Computed values

hexagonal La₂O₃ (P-3m1, trigonal), Ge_La-N_O, charge +1, spin 1/2, on the O site with 4 La at a mean 2.39 Å, about C1 symmetry, nucleus: N with 1 Ge at 1.83 Å and 4 La at 2.61 to 3.26 Å, part of the defect and with the most spin; HSE (remark: this charge is never the stable one); ¹⁴N HFC principal value Aii (lowest in magnitude) -12.1 MHz; principal component of A(¹⁴N) with the second-largest magnitude -13.4 MHz; largest-magnitude principal component of the nitrogen-14 hyperfine interaction 96.5 MHz; core-polarization contribution to the ¹⁴N isotropic hyperfine coupling constant -37.6 MHz
conversion of adsorbed cyclo[CH(SiI)CHCHCHCH] into adsorbed Cp (cyclopentadienyl) and adsorbed SiI on Si-terminated ZrSi₂(021) (axes c < a < b); harmonic transition-state theory on r2SCAN+rVV10//rev-vdW-DF2 (remark: the same calculation in rev-vdW-DF2 missed its lab check on barriers); base-10 logarithm of the forward reaction rate constant in s⁻¹ at 200 °C 10.2; base-10 logarithm of the forward reaction rate constant in s⁻¹ at 300 °C 10.8; base-10 logarithm of the forward reaction rate constant in s⁻¹ at 400 °C 11.3; log10 of the reverse reaction rate per site in s⁻¹ at unit coverages and 300 °C 4.9
bare monoclinic ZrO₂(001) substrate, ordered monolayer of the phosphonic acid C10H6F17O3P (R-PO(OH)2 → RPO3H* + H*, R = 1H,1H,2H,2H-perfluorodecyl, H* on a surface anion), 3.73 molecules per nm², 1 per cell; BEEF-vdW on rev-vdW-DF2 geometries (remark: this kind of calculation missed its lab check; such changes were mostly too negative; the surface may rebuild to a lower form); work function shift ΔΦ on coating (vacuum-level step, excluding band bending) 0.51 eV
tetragonal GeO₂, Al_Ge-Al_Ge, charge -1, spin 1/2, about Cs symmetry, nucleus: Al with 6 O at 1.84 to 1.97 Å, part of the defect, 1.97 Å from the atom with the most spin; DD-PBE0 on HSE06 geometries (remark: the isotropic part lacks core polarization); isotropic ²⁷Al HFCC -14.9 MHz; ²⁷Al anisotropic hyperfine constant b (A∥ = a + 2b) 0.96 MHz
a-InGaO (In:Ga = 3:1), O atom (bonded to 2 In and 1 Ga; 2.88 Å from the defect) at an O vacancy (charge +2; the missing O was bonded to 4 In; nearest metals In at 2.5 Å, In at 2.6 Å, In at 2.7 Å, In at 2.8 Å and Ga at 2.9 Å); r²SCAN (remark: such values missed their lab check; a learned potential made the glass); ¹⁷O QCC (C_Q) 6.02 MHz; EFG asymmetry parameter η 0.53
the transition state of the gas-phase protolysis Cu(iPr-amd) + (CH3)3CNH2 → Cu((CH3)3CNH) + HiPr-amd, singlet path; HiPr-amd: N,N'-diisopropylacetamidine, iPr-amd: N,N'-diisopropylacetamidinate; ωB97X-D3(BJ); d(Cu–N) of the breaking bond 1.92 Å; Cu-N Mayer bond order (breaking bond) 0.57; d(H–N) of the breaking bond 1.36 Å; H-N Mayer bond order (breaking bond) 0.52; forming Cu–N bond length 1.93 Å; Mayer bond order between the bond-forming Cu and N atoms 0.62
Ge(100)-(2×1) surface with every surface dimer terminated by one H per atom, etch step (*Ge)2(*GeH)GeF + F(g) → (*Ge)2GeF2 + *GeH• (F• breaking the Ge-Ge dimer bond), 1.28 nm² cell; r2SCAN+rVV10 (remark: not checked against measurements); product energy with respect to the separated reactants -3.40 eV
zinc blende GaAs (F-43m, cubic), Si_As-V_As, charge +1, spin 1/2, about Cs symmetry; DD-PBE0 on HSE06 geometries (remark: this charge is never the stable one); total net spin on arsenic atoms 0.25 electrons; total net spin on gallium atoms 0.74 electrons; total net spin on silicon atoms 0.00 electrons
Ti/C co-substituted wurtzite Al₀.₆₇Sc₀.₃₃N (8.33% of cation sites Ti, 8.33% of anion sites C), stress-free, one quasi-random Al28Sc16Ti4C4N44 cell, uniform polarization reversal through the layered hexagonal structure; r2SCAN+rVV10 (remark: not checked against measurements); activation barrier for ferroelectric switching 64.0 meV per formula unit; total energy change on polarization reversal with the dopant configuration frozen 24.9 meV per formula unit; spontaneous polarization Ps (half the switched charge along c) 100.7 μC/cm²
bare MgO(100), etch step COF2(g) → COF (on 1 Mg and 1 O) + F (on 2 Mg), with the surface's Mg-O parted (COF2 breaking its C-F bond), 1.41 nm² cell; r2SCAN+rVV10 (remark: not checked against measurements; a lower path may exist; the path starts from an adduct; the saddle covers only a later part of the step; the saddle may be that of another motion); energy barrier measured from the path's initial state 0.76 eV; ETS (relative to separated reactants) -0.78 eV
gas-phase protolysis YCp3 + N2H4 → Y(NH2NH)Cp2 + CpH; transition-state theory with Eckart tunneling on PBE0-D3(BJ)//ωB97X-D3(BJ) (remark: the same calculation in ωB97M-V missed its lab check on rates); log₁₀ of the rate coefficient in cm³ molecule⁻¹ s⁻¹ at 100 °C in the high-pressure limit -20.2; log₁₀ of the rate coefficient in cm³ molecule⁻¹ s⁻¹ at 200 °C in the high-pressure limit -18.8; log₁₀ of the rate coefficient in cm³ molecule⁻¹ s⁻¹ at 300 °C in the high-pressure limit -17.9; log₁₀ of the rate coefficient in cm³ molecule⁻¹ s⁻¹ at 400 °C in the high-pressure limit -17.3
Mo₃Al (Pm-3n, cubic), Cr3Si-type structure, in tension along [111], other stresses relaxed; r²SCAN; lateral strain in the [1-10] direction at 1% elongation -0.3 %; lateral strain in the [1-10] direction at 2.5% elongation -0.7 %; lateral strain in the [1-10] direction at 5% elongation -1.3 %; lateral strain in the [1-10] direction at 7.5% elongation -1.9 %; lateral strain in the [1-10] direction at 10% elongation -2.5 %; lateral strain in the [1-10] direction at 12.5% elongation -3.1 %
the gas-phase protolysis SiF4 + CH3SH → SiF3SCH3 + HF; ωB97X-D3(BJ); length of the newly formed Si–S bond in the first product 2.08 Å; MBO of the newly formed Si–S bond in product 1 1.26; Hirshfeld stockholder charge on the first product's silicon atom 0.54 e; newly formed H–F bond distance in product 2 0.93 Å; Mayer bond order between the newly bonded H and F atoms in the second product 0.97
tausonite (SrTiO₃), C_O center, in the growth that favours it most, with chemical potentials relative to the elements of 0 eV for C and -4.55 eV for O; r2SCAN with HSE06 band edges (remark: not checked against measurements); formation energy in the +2 charge state with the Fermi level at the valence band maximum -1.64 eV; formation energy in the +1 charge state with the Fermi level at the valence band maximum 0.83 eV
Cd/1H-WS₂ free-standing monolayer with two adjacent top-face S monovacancies (one Cd atom); HSE06+rVV10 on r2SCAN+rVV10 geometries (remark: not checked against measurements; assumes that the spin changes freely); penetration barrier from above, relative to the landing site 5.69 eV; energy barrier for penetration through the sheet from below, measured from the landing site 5.45 eV
amorphous Ga-Zn oxide (Ga:Zn = 5:1), Ga atom (bonded to 4 O at 1.80 to 1.88 Å) (the lower in coupling of 2 such), defect-free, quenched sample 7; LAK on r2SCAN geometries (remark: such values missed their lab check; a learned potential made the glass); C_Q(⁷¹Ga) -16.7 MHz
reaction Rh(hfac)* + O* → Rh* + CF₃C(O)₂CHC(CF₃)O* on Rh(100), hfac: hexafluoroacetylacetonate; harmonic transition-state theory on RPBE//rev-vdW-DF2 (remark: the saddle is only one stage's, and another may be higher; the barrier may be too low, as DFT didn't follow the whole path; the barrier may be far too high, as the path may not begin at the reactant's lowest pose; DFT didn't follow the whole path); log10 of the reverse reaction rate per site in s⁻¹ at unit coverages and 300 °C 6.3
SiCl₄ adsorbed on Si-terminated PtSi(011) (axes b < a < c) precovered with 5.1 F per nm², 1.58 nm² cell; r2SCAN+rVV10//rev-vdW-DF2 (remark: the same calculation in rev-vdW-DF2 missed its lab check on clean surfaces); binding energy to the surface (negative if bound) -0.44 eV; ΔE_ads relative to the clean surface (positive = weaker adsorption) 0.00 eV
2H-MoS2 (P63/mmc), Be on Mo's site; DD-RSH-CAM; E_CBM - E(1-/2-) 0.44 eV
bare monoclinic WO3(001), reaction MeOH → OMe* + H* (dissociative adsorption), 1.08 nm² cell; transition-state theory on r2SCAN+rVV10 (remark: this method missed its lab check on barriers; the saddle may be that of another motion); log10 of the reaction rate per free site in s⁻¹ from the gas at 1 Torr and 300 °C 2.6; log10 of the reaction rate per free site in s⁻¹ from the gas at 1 Torr and 400 °C 2.3; base-10 logarithm of the rate constant (s⁻¹) at 100 °C, with the adsorbed state as the initial state -1.8; base-10 logarithm of the rate constant (s⁻¹) at 200 °C, with the adsorbed state as the initial state 1.3; base-10 logarithm of the rate constant (s⁻¹) at 300 °C, with the adsorbed state as the initial state 3.3; base-10 logarithm of the rate constant (s⁻¹) at 400 °C, with the adsorbed state as the initial state 4.7
near-interface V_O–F defect in the m-HfO₂(001)/a-SiO₂ stack, 0.2 Å into the monoclinic HfO2 from interface 1; r²SCAN (remark: one site in one model; the defect moves or rebonds away from this site; includes a wider rearrangement of the stack; not checked against measurements); binding energy with respect to atomic F (positive = exothermic binding), q = 0 → 0 5.62 eV
Q³ α-cristobalite SiO₂(101) surface (4.9 SiOH nm⁻²), band of the Si-O stretch of O bonded to Mg and Si (one mode per cell) at the reacting site after the step O-SiMe3* + MgCp2 → O-Mg(C5H5)* + Si(C5H5)Me3 (earlier: SiMe3(NMe2) binds at O-H and loses NMe2 as HNMe2), 1.6 nm² cell; r2SCAN+rVV10 (remark: the product may have lower forms); d_avg of the bonds involved in the stretching mode 1.588 Å; bond-projected interatomic force constant in Cartesian coordinates 32.7 eV/Å²; relative weight of the specified vibration in the band 69 %
diamond cubic Si (Fd-3m, cubic), C_Si-Fᵢ, net spin 0 μB at charge +1 and 1 μB at charge 0; HSE (remark: one charge is never the lowest (negative U)); E(1+/0) - E_VBM 1.01 eV; E_CBM - E(1+/0) 0.13 eV
cubic Y₂O₃ (Ia-3, cubic), Ca_Y-Ge_Y, charge +1, spin 1/2, on the Y site with 6 O at a mean 2.28 Å and the Y site with 6 O at a mean 2.28 Å, about C1 symmetry, nucleus: O with 2 Y at 2.23 to 2.29 Å and 1 Ca at 2.38 Å, with the most spin; HSE; ¹⁷O principal hyperfine coupling constant (smallest in magnitude) 83.9 MHz; intermediate-magnitude principal value of the ¹⁷O hyperfine tensor 85.5 MHz; ¹⁷O A-tensor eigenvalue of largest magnitude -292 MHz; core contribution to the ¹⁷O Fermi contact term 107 MHz
a-InZnO (In:Zn = 1:5), O atom (bonded to 4 Zn; 3.17 Å from the defect) at an O vacancy holding one H (charge -1; as H on metal; the missing O was bonded to 4 Zn; nearest metals Zn at 1.7 Å, Zn at 1.8 Å, Zn at 1.9 Å, Zn at 2.1 Å and Zn at 3.2 Å); r²SCAN (remark: such values missed their lab check; a learned potential made the glass; it may ionize in a larger cell; metals trap two of the electrons, and in HSE06 such forms are almost never as stable as charge +1; the sign means little, as η is near 1); ¹⁷O QCC (C_Q) -1.50 MHz; EFG asymmetry parameter η 0.93
bixbyite In₂O₃, Br_O center, charge +2, spin 1/2, about C1 symmetry, nucleus: In with 6 O at 2.13 to 2.28 Å, 2.28 Å from the atom with the most spin; HSE (remark: the isotropic part lacks core polarization); ¹¹⁵In HFC tensor principal value closest to zero -54.8 MHz; intermediate-magnitude principal value of the ¹¹⁵In hyperfine tensor -56.1 MHz; ¹¹⁵In hyperfine A-tensor eigenvalue with the largest absolute value -61.2 MHz
alpha-AlF₃ (01-12), 6-fold coordinated site, reaction AlH* + F* + H2(g) → AlH2* + HF(g) at a top Al atom (originally bonded to 6 F), 1.92 nm² cell; r2SCAN+rVV10 (remark: not checked against measurements); ΔE of ligand uptake 2.36 eV
h-BN (P63/mmc), N on B's site next to N on B's site, at the measured lattice, charge -1, spin 1/2, about C1 symmetry, nucleus: B with 3 N at 1.43 to 1.45 Å, 2.43 Å from the atom with the most spin; HSE (remark: a lower, rearranged state exists; in a test radical the isotropic part was over 25% off the all-electron value); ¹¹B isotropic HFCC 17.1 MHz; ¹¹B anisotropic hyperfine constant b (A∥ = a + 2b) 2.10 MHz
Si3N4 on the polar faces of Al0.25Ga0.75N, Al atom (bonded to 4 N at 1.80 to 1.95 Å; 3.7 Å from the defect's centre; 1.4 Å into the Al0.25Ga0.75N from the interface at the N face (000-1) of Al0.25Ga0.75N) at interstitial H (charge -1; 4.6 Å into the Al0.25Ga0.75N from the interface at the N face (000-1) of Al0.25Ga0.75N) in a stack; r2SCAN ΔSCF on HSE06 geometries (remark: atoms' shifts narrowly missed their lab check; one small model of the interface; the frozen core made Al's shifts 12% off in test molecules); Al 2p core-level shift relative to the same atom in the defect-free structure -0.56 eV
polar orthorhombic (Pca21) Hf0.5Zr0.5O2 with Sc on 3.12% of the cation sites and P on 3.12% of the cation sites, stress-free, one quasi-random Hf15Zr15ScPO64 cell, uniform polarization reversal with oxygen crossing the cation planes, through Pbcm; r2SCAN+rVV10; mean anion–cation relative displacement 0.757 Å; effective charge of an anion over its travel -2.06 e
diamond (C), O_C-S_C, charge +1, spin 1/2, about Cs symmetry, nucleus: C with 4 C at 1.54 to 1.55 Å, 2.51 Å from the atom with the most spin, mean of 2 alike; DD-PBE0 on HSE06 geometries; ¹³C Fermi contact term a 14.9 MHz; b(¹³C) (where A∥ = a + 2b) 1.44 MHz; spin density integrated over the atom's Voronoi cell 0.010 electrons
free pair of neutral lutetium atoms, lowest electronic state found, spin-unrestricted; scalar-relativistic r2SCAN; ⟨S^2⟩ at 0.4 Å separation 2.02; ⟨S^2⟩ at 0.45 Å separation 2.01; ⟨S^2⟩ at 0.5 Å separation 2.02; ⟨S^2⟩ at 0.6 Å separation 0.00; ⟨S^2⟩ at 0.7 Å separation 2.01; ⟨S^2⟩ at 0.8 Å separation 2.01